Calculated properties

A C–Al defect pair (C_Si–Al_Si) in low quartz (silicon(IV) oxide) (charge -1, atom: C with 4 O at 1.32 to 1.43 Å, part of the defect) was studied in r2SCAN, where its QTAIM atomic charge of C in the ground state equals 2.30 e.

A C atom (in C3H9Si; bonded to 3 H and Si) of reacted SiMe3Cl (split into C3H9Si (on Mo) and Cl (on Mo)) on clean Mo(110) surface (coverage 0.89 × 10¹⁴ cm⁻²) was studied in r2SCAN on r2SCAN+rVV10 geometries (remark: other products may be lower), where its Q_Bader of C (ground state) equals -0.73 e, its final-state Bader charge of C, including the core-hole charge equals -1.40 e and its change in adsorbate Bader electron population from the ground state to the core-hole state (overestimates electron transfer) equals 0.58.